DFT results

* Sn5Ge7 (P-4m2), Sb substituting for Ge (site 4 of 4), 1 in 14: GGA-PBEsol energy of substitution 0.44 eV
* AgCu2Al5 (Cm), Ga substituting for Al (next to 3 Ag, 5 Al and 5 Cu), 1 in 15: r²SCAN energy of substitution 0.27 eV
* Sc2Se (P6_3/mmc), S substituting for Se, 1 in 8: MACE-MPA-0 (machine-learned potential) energy of substitution -0.44 eV
* La5Cu2Bi (I4/mcm), Ca substituting for La (12-fold site), 1 in 20: HSE06 (remark: doubtful: the cells may differ in a second way, such as a distortion that only some of them made, so their differences needn't come from the stated change) energy of substitution 0.07 eV